Simulation summary

| compound | space group | method | remark | energy of mixing from AgInSnTe4 and AgInSnSe4 in the I-4 structure [meV/atom] |
|---|---|---|---|---|
| AgInSnTe3Se | P1 | SCAN | doubtful: it includes the strain energy of another functional's geometry | 5.711 |